compound, system, functional, remark, SD over atoms of the In 1s chemical shift (initial state) [eV], most negative initial-state In 1s XPS chemical shift from the mean binding energy [eV], highest In 1s binding energy shift from the atoms' average in the initial-state approximation [eV]
InGaZnO4 in the amorphous phase, "24 In atoms, defect-free, quenched sample 5", DFT (r2SCAN), not checked against measurements; a learned potential made the glass, 0.21, -0.41, 0.41